DFT results

At the optB88-vdW level, tetragonal Sr2TiSnO6 (P4/mbm) shows an energy relative to the I4/m ordering of -2.611 meV atom⁻¹.